Simulation summary

SiGe7 (Amm2, orthorhombic) (uniaxially strained by +2% along [010]) was studied in PBE (remark: without LO-TO splitting), where its top zone-centre optical mode equals 365 cm^-1.
Within vdW-DF-C09, Zr2S3Te (P3m1, trigonal) (using the Sn2S3Te cell parameters) (remark: doubtful) is found to have a near-Fermi-level density of states (DOS, window half-width ≈ 0.2 eV) of 0.157 states/eV per atom.
Ni4GeSi3 (R3, rhombohedral) was studied in r²SCAN, where its formation energy from the elements equals -0.28 eV atom⁻¹.
TaNb3W4Mo4 (Cm, monoclinic) (uniaxially strained by +1.5% along [100]) was studied in SevenNet-0 (machine-learned potential), where its ΔE vs. the undeformed cell equals 0.949 meV per atom and its uniaxial stress (tension positive) equals 1.190 GPa.
Within HSE06@PBE, In3Ga5Se6S2 (P3m1, trigonal) (+1% biaxial strain parallel to (0001)) is found to have a computed Eg (direct) of 1.274 eV.
InAu7O4 (C2/m, monoclinic) was studied in PBE, where its bulk modulus B equals 66 GPa.
Within WC, RuCoPd2Si8 (P4mm) (-1.5% biaxial strain in the (001) plane) is found to have a near-Fermi-level density of states (DOS, window half-width ≈ 0.4 eV) of 0.301 states/eV per atom.
Within PBEsol, GeSiO4 (Cm, monoclinic) (remark: doubtful) is found to have a reciprocal of the direction-averaged inverse hole effective mass of 4.342 m_e.